Simulation summary

| Crystal | System | Functional | Remark | Result |
|---|---|---|---|---|
| titanium-containing Σ = 3 (111)[1-10] symmetrical tilt (coherent twin) boundary in face-centred cubic Cu | occupying Cu lattice sites, 3.01 solutes per nm² | r2SCAN meta-GGA | the solute's site lies off the boundary plane | shortest Ti-Cu distance 2.53 Å; Bader charge of the Ti solute 1.37 e; expansion normal to the boundary, relative to the clean one 0.09 Å |
| θ-CuAl2 (101)[010] symmetric tilt grain boundary with Ti replacing Al | areal solute density 1.08 atoms/nm² | r2SCAN meta-GGA | a lower structure of the clean boundary exists | shortest Ti-Cu distance 2.72 Å; shortest Ti-Al distance 2.78 Å; expansion normal to the boundary, relative to the clean one 0.01 Å |